Computed values

Compound; System; Functional; Newly formed Ge–O bond distance in the product state [Å]; Newly formed Ge–H bond distance in the product state [Å]
Ge(100)-(2×1), with one H on each dimer atom; etch step (*Ge)2(*GeH)Ge(NH2) + H2O(g) → (*Ge)2Ge(NH2)(OH) + *GeH2 (H2O breaking the Ge-Ge dimer bond), 1.28 nm² cell; r2SCAN+rVV10; 1.81; 1.52